Calculated properties

1. wurtzite AlN (space group No. 186), V_N–Mg_Al complex, charge +1, spin 1/2, about Cs symmetry, nucleus: Al with 4 N at 1.84 to 1.90 Å, 3.16 Å from the atom with the most spin: r2SCAN on HSE06 geometries ²⁷Al quadrupolar coupling constant -4.27 MHz, N↑ − N↓ in the atom's Voronoi cell 0.002 electrons
2. outward hopping of atomic F at the Cu(100) facet, the most weakly bound atom of an adsorbed layer of 10.2 F atoms/nm² (6 per cell), with the others left on the surface, from its most stable site 2.15 to 4.3 Å deep to that on the surface: RPBE on rescaled rev-vdW-DF2 geometries (remark: not checked against measurements; a host atom moved far off its site; metastable, as a structure with a displaced host atom lies lower; a lower route may have been missed; the saddle leads to a state with another adatom moved; not the effective barrier, as the route passes a lower minimum that would trap the atom) transition-state energy relative to the initial state, excluding zero-point energy 0.04 eV
3. metal–ferroelectric–metal stack (P4mm PbZr₀.₅Ti₀.₅O₃ (001) film, RhAl (001) electrodes with Rh termination, short-circuited), 16 cation planes thick, ending in (Zr,Ti)O2 below and PbO above, ordered alloy, CsCl-type RhAl strained to fit the film, abrupt single-domain model, polarized away from the top interface, planes counted from the interface that the polarization points away from: r2SCAN+rVV10 (remark: not checked against measurements; the electrode is strained by up to 5.2%) out-of-plane polar cation–anion displacement δ_z in cation plane 1 0.47 Å, out-of-plane polar cation–anion displacement δ_z in cation plane 2 0.26 Å, out-of-plane polar cation–anion displacement δ_z in cation plane 3 0.39 Å, out-of-plane polar cation–anion displacement δ_z in cation plane 4 0.29 Å, out-of-plane polar cation–anion displacement δ_z in cation plane 5 0.39 Å, out-of-plane polar cation–anion displacement δ_z in cation plane 6 0.30 Å
4. intermediate in the aqueous cleavage of the Si-F bond of Si(OH)3-F by acid hydrolysis with H3O⁺, 2 further explicit waters, etchant at 1 mol/L, associative path; at this point: adduct: ωB97M-V/SMD//B3LYP-D4 Wiberg bond index (WBI) for the Si-F bond to the departing group 0.53, IAO partial charge of the central Si 1.95 e, IAO charge on the leaving F -0.64 e
5. product complex of the gas-phase ligand exchange Sn(N(CH3)2)4 + Al(CH3)3 → Sn(N(CH3)2)3(CH3) + Al(N(CH3)2)(CH3)2, singlet state: ωB97X-D3(BJ) separation of the aluminum and nitrogen atoms between which the reaction forms a bond 1.91 Å, Mayer bond index of the Al-N bond that the reaction creates 0.67
6. In-Ga-Zn oxide (amorphous, 5:1:3 metal atomic ratio), Zn atom (neighbours O at 1.94, 1.94 and 1.98 Å; H at 1.62 Å; nearest metal Zn at 2.85 Å; 1.62 Å from the defect) at an O vacancy holding one H (charge -1; as H on metal; the missing O was bonded to 2 In and 2 Zn; nearest metals In at 1.7 Å, In at 2.0 Å, Zn at 2.3 Å, Zn at 2.9 Å and Ga at 3.6 Å): LAK ΔSCF on r2SCAN geometries (remark: not checked against measurements; a learned potential made the glass; it may ionize in a larger cell; metals trap two of the electrons, and in HSE06 such forms are almost never as stable as charge +1; without the cell's charged background, about 0.2 eV higher per unit of positive charge) Zn 2p core-level shift (CLS) from the mean Zn binding energy in the pristine film 0.09 eV
7. zinc-blende Ge₀.₅Si₀.₅, Na_Si, modeled as ordered, uncharged defect, 1 unpaired e⁻: r²SCAN (remark: rough, as its spin state depends on the k-points) Na displacement from the ideal lattice site 0.48 Å
8. 4H-SiC (space group P63mc), S on C's site next to a vacancy of C, on the hexagonal site of C and the hexagonal site of C, net spin 1 μB at charge +1 and 0 μB at charge 0: HISS (remark: such values missed their lab check) PL band width W(0 K) for electron capture by the +1 state 0.40 eV, PL FWHM (0 K, hole capture, initial charge 0) 0.39 eV
9. Al(MeCp)Cl2 adsorbed on Al-terminated D023-ZrAl3(110): RPBE//rev-vdW-DF2 (remark: the same calculation in rev-vdW-DF2 missed its lab check) chemisorption or physisorption energy (negative if bound) -1.01 eV, reaction energy to form it from solid aluminum and gaseous CH₄, HCl and H₂ 4.07 eV
10. amorphous gallium-zinc oxide (2:1 Ga:Zn), Ga atom (bonded to 4 O; 1.89 Å from the defect) at an O vacancy (charge +2; the missing O was bonded to 3 Ga; nearest metals Ga at 1.9 Å, Ga at 1.9 Å, Ga at 2.1 Å, Ga at 3.2 Å and Zn at 3.5 Å): LAK on r2SCAN geometries (remark: such values missed their lab check; a learned potential made the glass; includes a lasting rearrangement of the glass) ⁷¹Ga quadrupole coupling constant (C_Q) 12.3 MHz
11. α-GaN, Pt_Ga, charge -1, spin 1, about C3v symmetry, nucleus: N with 3 Ga at 1.90 to 1.91 Å and 1 Pt at 2.18 Å, 2.18 Å from the atom with the most spin, mean of 3 alike: HSE06 p-projected spin magnetization within the atom's PAW sphere 0.121 electrons
12. formation of CH₂CCH* and H* from CH₂CHCH* on the Al/Rh-terminated RhAl(110) slab with Al(CH₃) preadsorbed at a surface density of 5.9 nm⁻², simulation cell of 1.01 nm² in the surface plane: optB88-vdW//rev-vdW-DF2 (remark: the same calculation in rev-vdW-DF2 missed its lab check on clean surfaces' barriers; the layer rearranges into a higher form than its reference, and a lower one may exist; an adsorbed state may be short-lived; the barrier may be far too high, as the path may not begin at the reactant's lowest pose; only an estimate, as no saddle converged) activation energy from the adsorbed reactant 1.28 eV